Computed values

* baddeleyite-type HfO2, B on the O site, Wyckoff position 4e, coordinated by 3 Hf and 1 O at an average distance of 2.19 Å: r²SCAN with HSE06 band edges (remark: such peaks were too low in GaN) vertical emission energy for radiative electron capture by the +4 state 1.21 eV
* hexagonal La2O3 (space group P-3m1), Nb on the La site: r²SCAN with HSE06 band edges (remark: such peaks were too low in GaN) emission peak energy for radiative hole capture in charge state +1 2.63 eV